- diamond cubic silicon, As-Zn pair (As_Si–Zn_Si), charge 0, spin 1/2, about Cs symmetry, nucleus: Si with 3 Si at 2.33 to 2.36 Å and 1 Zn at 2.41 Å, with the most spin, mean of 2 alike: r2SCAN on HSE06 geometries (remark: the isotropic part lacks core polarization) Si-29 contact hyperfine constant -63.1 MHz, axial spin-dipolar term b of the ²⁹Si A-tensor (A∥ = a_iso + 2b) -19.1 MHz
- 4H-SiC (P63mc), C on Si's site next to interstitial H, 4H polytype, charge 0, spin 1/2, on the hexagonal site of Si, about Cs symmetry, nucleus: Si with 4 C at 1.88 to 1.94 Å, 3.05 Å from the atom with the most spin, mean of 2 alike: DD-PBE0 on HSE06 geometries (remark: the isotropic part lacks core polarization) Si-29 contact hyperfine constant -23.1 MHz, axial spin-dipolar term b of the ²⁹Si A-tensor (A∥ = a_iso + 2b) -1.63 MHz
- β-silicon nitride, Zr at the Si position (Zr_Si), charge -1, spin 1/2, about Cs symmetry, nucleus: Si with 4 N at 1.67 to 1.74 Å, 3.25 Å from the atom with the most spin: PBEsol on HSE06 geometries (remark: the isotropic part lacks core polarization) Si-29 contact hyperfine constant -20.4 MHz, axial spin-dipolar term b of the ²⁹Si A-tensor (A∥ = a_iso + 2b) -1.50 MHz
- Si2N2O (Cmc21), vacancy of O next to a vacancy of Si, charge -3, spin 1/2, about C1 symmetry, nucleus: Si with 3 N at 1.74 to 1.76 Å, with the most spin: r2SCAN on HSE06 geometries (remark: the isotropic part lacks core polarization) Si-29 contact hyperfine constant -1125 MHz, axial spin-dipolar term b of the ²⁹Si A-tensor (A∥ = a_iso + 2b) -61.0 MHz
- alpha-quartz SiO2 (P3221), vacancy of O next to a vacancy of Si, charge +1, spin 1/2, about C1 symmetry, nucleus: Si with 4 O at 1.58 to 1.89 Å, 2.84 Å from the atom with the most spin: DFT-HSE06 (remark: this charge is never the stable one; the isotropic part lacks core polarization) Si-29 contact hyperfine constant 11.0 MHz, axial spin-dipolar term b of the ²⁹Si A-tensor (A∥ = a_iso + 2b) -1.26 MHz
- zinc blende SiGe, H-O pair (H_i–O_i), an ordered alloy, charge 0, spin 1/2, about Cs symmetry, nucleus: Si with 4 Ge at 2.38 to 2.40 Å, 2.38 Å from the atom with the most spin: DD-PBE0 on HSE06 geometries (remark: this charge is never the stable one; the isotropic part lacks core polarization) Si-29 contact hyperfine constant -25.7 MHz, axial spin-dipolar term b of the ²⁹Si A-tensor (A∥ = a_iso + 2b) -4.18 MHz